Computed values

Al3Y (P6_3/mmc); RPBE + defect scattering theory (remark: not checked against measurements; this defect holds the excess only below a site fraction of about 1e-08 at 400 °C); residual resistivity per at.% of excess Y (dilute limit, with Al vacancy as the compensating defect): 155 μΩ cm